compound; symmetry; functional; other spins edge below the valence band top [eV]; other spins edge above the conduction band bottom [eV]
CsTl2CeCl6; P21/c; r²SCAN+U; 1.42; 0.81
Be2MnF6; C2/c; r²SCAN+U; 2.77; 0.67